With B2GP-PLYP-D3(BJ)//ωB97X-D3(BJ), we obtain for the gas-phase dissociative ionization e⁻ + AlBr3(SMe2) → AlBr3 + Me2S⁺ + 2 e⁻ (remark: not checked against measurements) a thermochemical threshold E_th(0 K) of 9.83 eV.

With optB88-vdW//r2SCAN+rVV10, we obtain for the reaction WF6 → WF5* + F* at a full inhibitor layer of bis(dimethylamino)dimethylsilane (bound by SiMe2(NMe2)2 → SiC4H12N* + C2H6N*; 1.1 per nm²) on pristine (100) surface of TiN (1.78 nm² periodic slab model) (remark: not checked against measurements) a TS energy relative to separated reactants of -2.38 eV, an activation energy from the adsorbed state of 0.65 eV, a shift of the transition-state energy by the inhibitor, inhibited less uninhibited surface, each at its best site of 0.27 eV and a ΔE_rxn (separated reactants → adsorbed products) of -4.04 eV.

Calculations on the reaction HCOOH → O2CH* + H* (by O-H scission) on clean Mo(110) (1.12 nm² periodic slab model) with r2SCAN+rVV10 (remark: this method missed its lab check on barriers) yield an activation energy from the adsorbed state of 0.62 eV and a TS energy relative to separated reactants of -1.32 eV.

With optB88-vdW//rev-vdW-DF2, we obtain for the surface reaction CHCHCCH_ads → CHCCHC_ads + H_ads on single-crystal Cu(111) (remark: the same calculation in rev-vdW-DF2 missed its lab check) a forward barrier E_a,fwd, referenced to the adsorbed reactant of 1.75 eV.

Calculations on the aqueous equilibrium [Cr(H2O)6]³⁺ + C2H4O7P2⁴⁻ ⇌ [Cr(C2H4O7P2)(H2O)4]⁻ + 2 H2O (ligand, in any protonation state: 1-hydroxyethane-1,1-diphosphonate) with ωB97M-V/SMD//B3LYP-D4 with 12 explicit outer waters (remark: this method missed its lab check; the method's mean absolute error on like measurements is 1.8 log units) yield a base-10 logarithm of the binding constant K at 25 °C of 20.3 and a Δ_rG⦵(25 °C) of -116.1 kJ/mol.

Calculations on the reaction Ru(tmm)(CO)3 → C7H5O3Ru* + H* (by C-H scission; Ru(tmm)(CO)3 = tricarbonyl(trimethylenemethane)ruthenium) at a full inhibitor layer of (dimethylamino)trimethylsilane (bound by SiMe3(NMe2) → SiC5H14N* + ½ H2; 2.0 per nm²), less one molecule per cell, on clean Co(0001) (1.47 nm² periodic slab model) with rev-vdW-DF2//r2SCAN+rVV10 (remark: not checked against measurements; no path to this product was searched) yield a ΔE_rxn (separated reactants → adsorbed products) of -2.79 eV.

With B2GP-PLYP-D3(BJ)//ωB97X-D3(BJ), we obtain for gaseous Hf(NH3) (name: amminehafnium) (remark: not checked against measurements; spin-contaminated) a vertical IE of 5.35 eV and an adiabatic ionization energy of 5.27 eV.

With RPBE, we obtain for the Σ27 (115)[1-10] symmetric tilt grain boundary in fluorite NiSi2 (remark: not checked against measurements) a W_sep of 1.88 J m⁻².

Calculations on the surface reaction CH₃CH(CH₃)OH_ads → CH₃C(CH₃)OH_ads + H_ads on single-crystal Ni(111) with optB88-vdW//rev-vdW-DF2 (remark: not checked against measurements) yield a ΔE_r (each adsorbed species calculated separately) of 0.20 eV.

Calculations on Ba-doped tetragonal (P42/nmc) Hf₀.₅Zr₀.₅O₂ with Ba on 3.12% of cation sites and compensating vacancies on 1.56% of O sites (coherent with the (001) plane of the polar phase at -3% biaxial strain, in its own most stable orientation, one SQS supercell (Zr₁₆Hf₁₅BaO₆₃)) with DFT-PBEsol (remark: not checked against measurements; the tetragonal cell is distorted, and is tetragonal only on average) yield a mean optical dielectric constant of 5.31.

Calculations on indium-doped wurtzite AlN (8.33% of cation sites) ((0001) film, -1% biaxial strain, one Al₄₄In₄N₄₈ SQS, single-domain) with r2SCAN+rVV10 (remark: not checked against measurements) yield a piezoelectric constant e33 of 1.27 C/m2, a piezoelectric constant e31 of -0.66 C/m2, a piezoelectric constant e15 of -0.41 C/m2 and an e31,eff of a substrate-clamped thin film of -1.00 C/m2.

With ωB97M-V//ωB97X-D3(BJ), we obtain for gaseous Ir(CNMe)⁺ (triplet, cation of: (methyl isocyanide)iridium) (remark: the singlet is spin-contaminated, so the true gap is probably about twice this) an electronic energy of the singlet state with respect to the triplet state of 0.22 eV.

Calculations on the exchange reaction MoOF₄(g) + SiH(CH₃)₃(g) → MoH(O)F₃(g) + SiF(CH₃)₃(g) with PBE0-D3(BJ)//ωB97X-D3(BJ) (remark: not checked against measurements) yield a heat of reaction ΔH at 298 K of -38.3 kJ/mol.

Calculations on orthorhombic TaIr in Pmma (r²SCAN geometry, b < c < a setting) with LAK + Boltzmann transport with a constant mean free path (remark: the same calculation in r2SCAN missed its lab check) yield a 1/(e·abs(mean R_H)) at 295 K of 28.9 ×10²² cm⁻³ and a Hall mobility μ_H at 295 K per nanometer of mean free path of 0.242 cm²/(V s).

With r2SCAN+rVV10, we obtain for antipolar orthorhombic (Pbca) Hf0.5Zr0.5O2 with Al on 6.25% of the cation sites, Ce on 3.12% of the cation sites and compensating vacancies on 1.56% of the O sites (stress-free, one quasi-random Zr15Hf14Al2CeO63 cell) an average QTAIM atomic charge of Al of 2.60 e, an average QTAIM atomic charge of Hf of 2.72 e, an average QTAIM atomic charge of Zr of 2.69 e, an average QTAIM atomic charge of Ce of 2.37 e and an average QTAIM atomic charge of O of -1.36 e.

Calculations on V_O in a-InGaZnO₄ (cooling rate 3 K/ps) (sample mean) with DD-PBE0 + transition-state theory with r2SCAN prefactors (remark: a learned potential made the glass; not checked against measurements) yield a log10 D (cm²/s) at 100 °C, E_F at the CBM, with trapping in charge state 0 of -27.1, a log10 D (cm²/s) at 200 °C, E_F at the CBM, with trapping in charge state 0 of -21.4, a log10 D (cm²/s) at 300 °C, E_F at the CBM, with trapping in charge state 0 of -17.6 and a log10 D (cm²/s) at 400 °C, E_F at the CBM, with trapping in charge state 0 of -15.0.